First-principles data

[r2SCAN+rVV10] porous organosilicate glass (SiCOH) with two methyl groups to three Si (modelled as Si27C18O45H54), one H2 molecule, at one cell's bottleneck, centred 2.78 Å from the nearest atom of the undisturbed glass, closest contact H to H 2.83 Å (remark: the glass is a bond-switching model; a lower path may be missing): jump distance = 2.9 Å, maximum displacement of any glass atom between the initial and final states of the hop = 0.1 Å, hopping barrier for that one jump from its shallower minimum, using coarser settings = 0.01 eV, diffusion barrier of that individual hop from its more stable site, with coarser settings = 0.03 eV